crystal & symmetry & theory & remark & mixing energy relative to Sr$_{2}$InRh$_{3}$O$_{8}$ and Ba$_{2}$InRh$_{3}$O$_{8}$ in the R3m structure [meV atom⁻¹] \\
\hline
rhombohedral BaSrInRh$_{3}$O$_{8}$ & R3m, no. 160 & DFT (LDA) & doubtful: it includes the strain energy of another functional's geometry & 11.13 \\